First-principles data

Compound & Symmetry & Method & Real dielectric function ε$_1$(633 nm) & Imaginary permittivity ε″ at 633 nm \\
\hline
Nb$_4$Rh$_3$Ir & Pmmm & DFT (r2SCAN) & 5.6 & 33 \\
YPdCuSi2 & I-4m2 & DFT (r2SCAN) & -2.0 & 13 \\